low-cristobalite SiO2(101) (single-silanol coverage: 4.9 nm⁻²), band of the rock of CH3 bonded to O (6 modes per cell) at the reacting site before the step O-Hf(OMe)3* + H2O → O-Hf(OH)(OMe)2* + MeOH (earlier: Hf(OMe)4 monomer binds at O-H and loses OMe as MeOH), 1.6 nm² cell by rev-vdW-DF2 (remark: such values missed their lab check in r2SCAN+rVV10) → harmonic vibrational frequency (intensity-weighted average) 1142 cm^-1